Simulation summary

- α-cristobalite SiO2(101) with a single-silanol density of 4.9 nm⁻², band of the bend of OH bonded to Si (mixed with the Si-O stretch of OH bonded to Si; the lower in wavenumber of 2 such; one mode per cell) at the reacting site before the step O-H* + HfCl4 → O-HfCl3* + HCl, simulation cell of 1.6 nm²: r²SCAN+rVV10 (remark: not checked against measurements) I_IR per cell (E ⊥ surface) 3.5 km/mol
- otherwise H-covered Si(001)-2×1 with rebonded SB steps, reaction Sb(CH3)3(g) → Sb(CH3)2* + CH3* (dissociative adsorption) at two neighbouring rebonded atoms at a step's foot (bare Si and bare Si), 4.73 nm² cell: transition-state theory on HSE06-D3(BJ)//r²SCAN+rVV10 (remark: r2SCAN+rVV10 missed its lab check on barriers) log rate (base 10, s⁻¹ per free site) with the gas at 1 Torr as the initial state, at 600 °C 2.3, log rate (base 10, s⁻¹ per free site) with the gas at 1 Torr as the initial state, at 800 °C 2.1, log rate (base 10, s⁻¹ per free site) with the gas at 1 Torr as the initial state, at 1000 °C 2.0, log₁₀ of the first-order rate constant for reaction from the adsorbed state, in s⁻¹, at 400 °C 1.7, log₁₀ of the first-order rate constant for reaction from the adsorbed state, in s⁻¹, at 600 °C 4.2, log₁₀ of the first-order rate constant for reaction from the adsorbed state, in s⁻¹, at 800 °C 5.7
- inward diffusion of O at the Rh(111) surface, 1.8 O atoms/nm², from its most stable site on the surface to that up to 2.15 Å deep: BEEF-vdW + harmonic transition-state theory on rescaled rev-vdW-DF2 geometries and vibrations lg(k/s⁻¹) at 200 °C -20.6, lg(k/s⁻¹) at 300 °C -14.8, lg(k/s⁻¹) at 400 °C -10.7
- TiO2 in the rutile structure with Al on 2 of the Ti sites and 1 O site left vacant in 8 formula units, lowest-energy config. found, fully strained (110) epi film on MoO2, SG P1: DD-PBE0 on r²SCAN+rVV10 geometries (remark: not checked against measurements) calculated bandgap energy 4.17 eV
- InGaZnO4 in the amorphous state, O atom (bonded to 2 In, 1 Ga and 1 Zn; 2.90 Å from the defect) at an O vacancy (charge +2; the missing O was bonded to 2 Ga and 1 Zn; nearest metals Zn at 1.9 Å, Ga at 2.1 Å, Ga at 2.7 Å, In at 3.6 Å and Ga at 3.8 Å): r²SCAN (remark: such values missed their lab check; a learned potential made the glass; includes a lasting rearrangement of the glass) electric quadrupole coupling constant C_Q of the O-17 nucleus 3.27 MHz, asymmetry η_Q of the quadrupole coupling tensor 0.46
- NiAl (No. 221), randomly distributed O interstitials, 11.8 defects per 100 lattice sites, static lattice, directionally averaged: PBEsol + Kubo-Greenwood (remark: not checked against measurements) residual resistivity ρ_0 122 micro-ohm cm, residual resistivity per unit defect concentration 10 μΩ cm per % of sites
- amorphous phase of In-Ga-Zn-O with 1:1:2 cation stoichiometry, In atom (bonded to 5 O; 3.68 Å from the defect) at interstitial H (charge -1; as H on metal; nearest metals Zn at 1.7 Å, In at 1.9 Å, Zn at 3.2 Å, Ga at 3.3 Å and Ga at 3.3 Å): r²SCAN (remark: such values missed their lab check, which had only other elements; a learned potential made the glass; usually not the lowest form at this charge) ¹¹⁵In quadrupole coupling C_Q (eQV_zz/h) -88 MHz, asymmetry η_Q of the quadrupole coupling tensor 0.81
- gaseous Co(acac)2, name: bis(acetylacetonato)cobalt: r²SCAN-D4//ωB97X-D3(BJ) (remark: not checked against measurements; the double hybrid and the other functionals disagree; a ground state's spin is unsure) EA (adiabatic) 0.45 eV, vertical detachment energy (VDE) of the anion 1.05 eV
- TiAl (No. 123), randomly located titanium vacancy defects (V_Ti), 6% of Ti sites, equivalent to 2.9 per 100 total lattice sites: r²SCAN on PBEsol geometries Fermi-level DOS per atom 0.79 states/(eV atom)
- adsorbate-free Ir(111), surface Ir atom (bonded to 9 Ir, and to O and Ru of the adsorbate; 0.1 Å above the adsorbate-free surface's top heavy atom) beside reacted RuO4 (split into O3Ru (on Ir) and O (on Ir)), 0.98 nm⁻² coverage: r²SCAN ΔSCF on r²SCAN+rVV10 geometries (remark: its lab check passed, but had no case like this; other products may be lower) Ir 4f7/2 BE (vs. E_F, one-point calibration to experiment) 60.70 eV, Ir 4f7/2 binding energy shift relative to the substrate peak -0.10 eV, initial-state component of the Ir 4f7/2 binding energy shift with respect to the substrate line -0.15 eV, core-hole screening contribution to the Ir 4f7/2 BE shift relative to the substrate signal 0.05 eV
- Ce-doped polar orthorhombic HfO2 (Pca2₁) with Ce on 3.12% of cation sites, zero stress, single Hf31CeO64 SQS, homogeneous polarization switching via Pbcm, O ions crossing the cation planes: HSE06 on r²SCAN+rVV10 geometries calculated bandgap energy (at the transition state) 4.01 eV
- beta-Si3N4, Si_N-Si_N complex, charge 0, on the N site with 3 Si at 1.73 Å, atom: N with 3 Si at 1.76 Å, 3.1 Å from the defect: r²SCAN ΔSCF (remark: such values missed their lab check) ΔE_B(N 1s) relative to the same site in the perfect lattice 0.34 eV, ΔE_B(N 1s) relative to the perfect-crystal N site average 0.04 eV, initial-state contribution to the N 1s core-level shift relative to the same site in the perfect crystal 0.56 eV, final-state contribution to the N 1s core-level shift relative to the same site in the perfect crystal -0.22 eV
- amorphous oxide of In and Zn in the atomic ratio 1:1, Zn atom (bonded to 4 O at 1.91 to 2.03 Å) (the 3rd highest in coupling of 3 such), defect-free quenched configuration #1: r²SCAN with semicore states (remark: such values missed their lab check; a learned potential made the glass) ⁶⁷Zn NQCC (C_Q) -18.0 MHz
- bare Ru(0001), HfCl4 adsorbed on a full inhibitor layer of pentanenitrile (bound by BuCN → C5H8N* + ½ H2; 2.5 per nm²), 1.57 nm² cell: transition-state theory on r²SCAN+rVV10 (remark: not checked against measurements; the inhibitors move aside, over an unknown barrier; with estimated vibrations) Arrhenius E_a for molecular desorption at 250 °C 2.22 eV, log10 of the frequency factor for molecular desorption in s⁻¹ at 250 °C 17.6, log10(k_des/s⁻¹) for molecular desorption at 150 °C -8.9, log10(k_des/s⁻¹) for molecular desorption at 250 °C -3.8, log10(k_des/s⁻¹) for molecular desorption at 350 °C -0.4
- insertion reaction MoOCl3 + SiCl2 → MoO(SiCl3)Cl2 in the gas phase: ωB97X-D3(BJ) d(Mo-Cl) for the reacting bond of reactant 1 2.24 angstrom, Mayer bond order of the reacting Mo-Cl bond in the first reactant 1.09, net charge on the Mo atom in reactant 1 by Hirshfeld partitioning 0.76 e
- OH-terminated amorphous HfO2 (6.7 OH nm⁻²), reaction O-H* + HfCl4 → O-HfCl3* + HCl at a full inhibitor layer of pyrrole (bound by pyrrole + OH* → C4H4N* + H2O; 3.3 per nm²), less one molecule per cell,, supercell area of 1.19 nm²: r²SCAN+rVV10 (remark: one patch of a glass that a learned potential made) net Bader charge of the reacting O atom at the TS -1.27 e, net Bader charge of the reacting H atom at the TS 0.42 e, net Bader charge of the reacting Hf atom at the TS 2.52 e, net Bader charge of the reacting Cl atom at the TS -0.45 e